| crystal | symmetry | functional | result |
|---|---|---|---|
| Ti<sub>6</sub>VTe<sub>2</sub> (titanium vanadium telluride) | P-62m | DFT-r2SCAN | unscreened plasma energy of free electrons 1.67 eV; least unscreened plasma energy over polarisations 1.35 eV; lowest plasmon 18.13 eV; sunlight absorbed by an opaque piece 43 %; daylight through a 10 nm film 23 %; width of hyperbolic range 0.00 eV |
| Cs<sub>2</sub>KSmCl<sub>6</sub> (cesium potassium samarium chloride) | Fm-3m | r2SCAN+rVV10 | formation energy -2.52 eV per atom |
| Y<sub>6</sub>Rh<sub>5</sub>Ir intermetallic | Cmmm | DFT-r2SCAN | formation energy -0.88 eV per atom |
| Zr2PdGa | P4/mmm | DFT-r2SCAN | volume 18.4 Å³ per atom |